{"compound": "gas-phase ion-pair formation e⁻ + InCl2(NEtMe) → InCl(NEtMe)⁺ (rearranged) + Cl⁻ + e⁻", "method": "B2GP-PLYP-D3(BJ)//ωB97X-D3(BJ)", "remark": "not checked against measurements", "0 K thermochemical threshold energy [eV]": 7.07}
{"compound": "aqueous-phase HCl attack cleaving the Zr–N linkage of the ZrF3-NHZr(OH)3 cluster representing an oxidized zirconium nitride surface", "system": "microsolvated by 3 additional H2O, c(preassociated etchant) = 1 mol/L, entering ligand first adds to the metal center", "method": "LC-ωPBE-D3(BJ)/SMD//B3LYP-D4", "remark": "this method missed its lab check; the metal has fewer neighbors than in many solids, so may react far more easily than its film; the metal may hold too few waters; ωB97M-V's barriers on metals are below measured ones; forms with a further bridge, which can be much lower, were left out", "Gibbs free energy barrier at 25 °C (largest rise from the reactants or any preceding minimum) [kJ mol⁻¹]": 66.6, "log10(k_Eyring/s⁻¹) per bond at 25 °C with 1 mol/L pre-associated etchant": 1.1}
{"compound": "m-hafnium dioxide", "system": "As at the O position (AsO), 3-fold Hf-coordinated O site, mean distance 2.08 Å, total magnetic moment 0 μB for q = +3 and 1 μB for q = +2, metastable configuration for q = +3", "method": "r2SCAN", "remark": "it has rearranged away from the named sites; one charge is never the lowest (negative U); such values missed their lab check", "relaxation energy in charge state +3, from the equilibrium geometry of charge state +2 [eV]": 1.27, "Huang–Rhys factor in charge state +3, starting from the geometry of charge state +2": 34, "ħΩ (charge +3, +3/+2 configuration coordinate) [meV]": 32, "relaxation energy in charge state +2, from the equilibrium geometry of charge state +3 [eV]": 1.74, "Huang–Rhys factor in charge state +2, starting from the geometry of charge state +3": 65, "ħΩ (charge +2, +3/+2 configuration coordinate) [meV]": 24}
{"compound": "two-atom system of uncharged Cr and Mn in free space", "system": "lowest-energy state found, with respect to the isolated atoms", "method": "scalar-relativistic PBE0", "remark": "not checked against measurements", "interaction energy at a separation of 1.1 Å [eV]": 28.74, "interaction energy at a separation of 1.2 Å [eV]": 15.77, "interaction energy at a separation of 1.3 Å [eV]": 8.864, "interaction energy at a separation of 1.4 Å [eV]": 5.411, "interaction energy at a separation of 1.5 Å [eV]": 3.697, "interaction energy at a separation of 1.6 Å [eV]": 2.829}
{"compound": "gaseous n-C3F7⁻", "system": "singlet, anion of: heptafluoropropyl radical", "method": "ωB97X-D3(BJ)", "minimum Hirshfeld atomic charge q(F) [e]": -0.20, "most positive stockholder (Hirshfeld) charge of any F atom [e]": -0.09, "minimum Hirshfeld atomic charge q(C) [e]": -0.26, "most positive stockholder (Hirshfeld) charge of any C atom [e]": 0.17}
{"compound": "gas-phase reaction SeH(OEt) → SeH2 + MeCHO", "method": "ωB97M-V//PBE0-D3(BJ)", "remark": "not checked against measurements", "ΔH(298 K) of reaction [kJ mol⁻¹]": -41.4, "Gibbs free energy change of the reaction at 298 K and 1 bar [kJ mol⁻¹]": -87, "Gibbs free energy change of the reaction at 500 K and 1 bar [kJ mol⁻¹]": -118, "Gibbs free energy change of the reaction at 700 K and 1 bar [kJ mol⁻¹]": -149}
{"compound": "clean (110) facet of Mo", "system": "full inhibitor layer of trimethoxy(propyl)silane (bound by Si(nPr)(OMe)3 → SiC5H13O2* + CH2O* + ½ H2), surface cell area 1.54 nm², 2.0 molecules nm⁻²", "method": "rev-vdW-DF2//r2SCAN+rVV10", "remark": "r2SCAN+rVV10 missed its lab check on layers' densities and losses; the first product reacted further", "total reaction energy of the layer divided by its number of molecules [eV]": -2.09, "reaction energy for refilling the vacancy left by the most weakly bound molecule [eV]": -1.89}
{"compound": "amorphous Si3N4 (4.3 NH2/nm², 4.3 NH/nm²) after the reaction Mo(cht)(CO)3 → Mo(cht)(CO)2* + CO", "system": "reaction Mo(cht)(CO)2* + H2 → MoH(CO)2(cht·H)*, 1.16 nm² supercell", "method": "r2SCAN+rVV10", "remark": "not checked against measurements; a lower path may exist; its edge-sharing tetrahedra may be unusually reactive; one patch of a glass that a learned potential made; the slab has a lower form", "energy barrier with respect to the adsorbed state [eV]": 1.22, "transition-state level, with the zero of energy at the separated reactants [eV]": 1.14}
{"compound": "an isolated pair of neutral Ca and Xe atoms", "system": "lowest electronic state found, head-on collision, by centre-of-mass energy", "method": "scalar-relativistic MP2", "remark": "not checked against measurements", "minimum interatomic separation R_min in a collision at 1000 eV [angstrom]": 0.611, "minimum interatomic separation R_min in a collision at 3000 eV [angstrom]": 0.4193}
{"compound": "clean (110) facet of W", "system": "reaction [C2H3O2]* + Hf(NO3)4 → NO3* + [C2H3O2]Hf(NO3)3* at a full inhibitor layer of acetic acid (bound by AcOH → C2H3O2* + ½ H2; 7.4 per nm²), lateral cell area 1.48 nm², under 10 Pa of gas", "method": "transition-state theory on rev-vdW-DF2//r2SCAN+rVV10", "remark": "not checked against measurements; from a constrained structure, not a true saddle; its electronic state is in doubt; the adsorbed precursor is ionized, so this holds only at about one per cell; the final products' energy is unknown; with estimated vibrations", "log10(r_net / s⁻¹) per site at 150 °C, competing reactions neglected": -47.2, "log10(r_net / s⁻¹) per site at 250 °C, competing reactions neglected": -38.7, "log10(r_net / s⁻¹) per site at 350 °C, competing reactions neglected": -32.9}
{"compound": "carbon (C)", "space_group": "No. 227", "system": "W at a substitutional site (WC), lowest-energy structure taken separately for each charge", "method": "r2SCAN", "Ω_rel at q = 0 [Å^3]": 15.5, "rate of change of formation energy with (001) in-plane biaxial tensile strain at charge 0 [meV/%]": -776, "dE_f/dε (uniaxial stress ∥ [110], tensile ε > 0, q = 0) [meV/%]": -383}
{"compound": "wurtzite AlN", "space_group": "P63mc", "system": "As on Al's site, charge -2, atom: As with 3 N at 2.02 to 2.50 Å, part of the defect", "method": "PBEsol ΔSCF on r2SCAN geometries", "remark": "such values missed their lab check", "ΔEB(As 3d) relative to As_Al (q = +2) [eV]": -5.39}
{"compound": "amorphous SiO2 with 4.1 OH per nm²", "system": "(cyclopentadienyl)trimethoxohafnium adsorbed on a full inhibitor layer of (dimethylamino)trimethylsilane (bound by SiMe3(NMe2) + H* → SiC3H9* + C2H7N; 2.8 per nm²), 1.45 nm² cell", "method": "transition-state theory on rev-vdW-DF2//r2SCAN+rVV10", "remark": "not checked against measurements; one patch of a glass that a learned potential made; the slab has a lower form; with estimated vibrations", "common logarithm of k_des in s⁻¹ for the molecularly adsorbed species leaving intact at 150 °C": 12.7}
{"compound": "tetragonal rutile stannic oxide", "system": "Mg at the Sn position (MgSn), charge -1, spin 1/2, about Cs symmetry, nucleus: Sn with 6 O at 1.99 to 2.17 Å, 2.17 Å from the atom with the most spin", "method": "r2SCAN on HSE06 geometries", "remark": "the isotropic part lacks core polarization", "isotropic ¹¹⁹Sn hyperfine coupling constant A_iso [MHz]": 124, "anisotropic ¹¹⁹Sn hyperfine coupling constant b (A∥ = a + 2b) [MHz]": 5.52}
{"compound": "monoclinic (P21/c) Hf0.5Zr0.5O2 with Ga on 6.25% of the cation sites and compensating vacancies on 1.56% of the O sites", "system": "clamped to the polar phase's (111) plane at -2% biaxial strain, in its own lowest orientation, one quasi-random Hf15Zr15Ga2O63 cell", "method": "PBEsol", "remark": "not checked against measurements; the monoclinic phase is strongly distorted", "direction-averaged clamped-strain static permittivity": 22.2, "εzz(0) at fixed strain, z along the film normal, long axis ≈55° and twofold axis ≈55° from z, z within its acute angle": 20.3, "ε∞ (mean)": 5.07, "smallest principal value of εr^S (static)": 16.6, "intermediate principal value of the clamped static dielectric tensor": 21.7, "largest eigenvalue of the static dielectric tensor at fixed strain": 28.2}
{"compound": "LiCu2Si", "space_group": "No. 225", "method": "r2SCAN + Boltzmann transport with electron-phonon scattering", "remark": "this method missed its lab check", "electron-phonon resistivity ρe-ph at T = 295 K [μΩ-cm]": 5.31, "carrier mean free path of the electrons at 295 K, as the ρλ product over the electron-phonon resistivity [nm]": 17.2}